Calculated properties

At the r²SCAN level, SrPdGa3 (space group Cmcm) shows a D(E_F) of 0.27 per eV per atom.

According to r²SCAN, YRuB2 (space group Pnma) has a D(E_F) of 0.63 per eV per atom.

At the r²SCAN level, HfZrMoPd (space group P4mm) shows a D(E_F) of 0.63 per eV per atom.

At the r²SCAN level, SrPtGe (space group I41md) shows a D(E_F) of 0.37 per eV per atom.

At the r²SCAN level, CaIrPtGa2 (space group P4/nmm) shows a D(E_F) of 0.35 per eV per atom.

According to r²SCAN, Sc4RhCu2Zn (space group R-3m) has a D(E_F) of 0.61 per eV per atom.

At the r²SCAN level, Tl3MnO6 (space group R-3) shows a D(E_F) of 0.18 per eV per atom.

According to r²SCAN, CeYGa3 (space group Cmcm) has a D(E_F) of 0.56 per eV per atom.